Calculated properties

crystal & case & functional & remark & mean effective coordination number (ECoN) of Nb & mean Nb–ligand bond length [Å] & mean net atomic charge of Nb from Bader analysis [e] & mean number of cations bound to N & mean N–ligand bond length [Å] & mean net atomic charge of N from Bader analysis [e] \\
\hline
a free-standing (101) film of 6 cation layers cut from tetragonal (P42/nmc) HfO2 & indexed on a 3.6 × 3.6 × 5.2 Å cell, bare, doped with 1 Nb for Hf and 1 N for O per 45 Å² cell, dopants in the outermost cation layer & r2SCAN+rVV10 & not checked against measurements; the doped film is only metastable & 4.2 & 1.940 & 2.69 & 4 & 2.150 & -1.60 \\